## hexagonal Al₃Ga₂PtSc₃ (P-62m, hexagonal)
WC results
mean density of states in a window of roughly ±0.2 eV centred on E_F: 0.267 states/eV per atom

## monoclinic CsC₂O₂ (C2/m, monoclinic)
DFT (PBEsol) results
lowest optical phonon frequency at Γ (imaginary shown as negative): 52.02 1/cm
⟨ε_∞⟩: 2.773
static refractive index n(0) averaged over directions: 1.665

## monoclinic CdBaLi₂Sb₂ (C2/m, monoclinic)
DFT (PBEsol) results
formation enthalpy: -0.68 eV/atom

## PbAg2Se2 (I4/mmm)
DFT (r2SCAN) results
remark: doubtful
hole effective mass m_h* harmonically averaged over directions: 0.155 m_e